DFT results

* IrOBr (Pmmn, orthorhombic): r2SCAN+D3(BJ) mean atomic volume 18.0 Å³/atom
* CN2OTe2 (P212121, orthorhombic): rev-vdW-DF2 formation enthalpy 0.40 eV atom⁻¹